Calculations on the gas-phase dissociation AlMe2(NC4H8) → AlMe2 + NC4H8 (ligand: pyrrolidino) with ωB97M-V//ωB97X-D3(BJ) (remark: not checked against measurements) yield a ΔE_diss(0 K) of 4.10 eV.
Calculations on the gas-phase dissociation ZnEt2(AsH3) → ZnEt(AsH3) + C2H5 with CCSD(T)//ωB97X-D3(BJ) (remark: not checked against measurements) yield a ΔE_diss(0 K) of 2.97 eV.
Calculations on the gas-phase dissociation Y(NEtMe)2(OH) → Y(NEtMe)(OH) + NEtMe with r2SCAN-D4//ωB97X-D3(BJ) (remark: not checked against measurements) yield a ΔE_diss(0 K) of 3.23 eV.
Calculations on the gas-phase dissociation Cu(Me-amd)2 → Cu(Me-amd) + Me-amd (Me-amd: N,N'-dimethylacetamidinato) with ωB97M-V//ωB97X-D3(BJ) (remark: not checked against measurements) yield a ΔE_diss(0 K) of 2.79 eV.
With ωB97M-V//ωB97X-D3(BJ), we obtain for the gas-phase dissociation VEt4 → VEt3 + C2H5 (remark: not checked against measurements) a ΔE_diss(0 K) of 1.91 eV.
With PBE0-D3(BJ)//ωB97X-D3(BJ), we obtain for the gas-phase dissociation NbCl5(NMe3) → NbCl5 + NMe3 (remark: not checked against measurements) a ΔE_diss(0 K) of 0.89 eV.
Calculations on the gas-phase dissociation Ge(allyl)Me3 → GeMe3 + allyl with CCSD(T)//ωB97X-D3(BJ) (remark: not checked against measurements) yield a ΔE_diss(0 K) of 2.88 eV.
With PBE0-D3(BJ)//ωB97X-D3(BJ), we obtain for Co(CO)(NO)(tetrahydrofuran) → Co(CO)(NO) + tetrahydrofuran, isolated molecules (thf: tetrahydrofuran) (remark: not checked against measurements) a ΔE_diss(0 K) of 1.01 eV.
Calculations on the gas-phase dissociation InCp3 → InCp2 + Cp with B2GP-PLYP-D3(BJ)//ωB97X-D3(BJ) (remark: not checked against measurements) yield a ΔE_diss(0 K) of 2.22 eV.
Calculations on the gas-phase dissociation NbCl5(PH3) → NbCl5 + PH3 with CCSD(T)//ωB97X-D3(BJ) (remark: not checked against measurements) yield a ΔE_diss(0 K) of 0.58 eV.
Calculations on the gas-phase dissociation RhCp(C2H4) → Rh(C2H4) + Cp with CCSD(T)//ωB97X-D3(BJ) (remark: not checked against measurements; some of this molecule's thresholds have a large triples correction) yield a ΔE_diss(0 K) of 3.53 eV.
With PBE0-D3(BJ)//ωB97X-D3(BJ), we obtain for the gas-phase dissociation NbF5(PMe3) → NbF4(PMe3) + F (remark: not checked against measurements) a ΔE_diss(0 K) of 5.24 eV.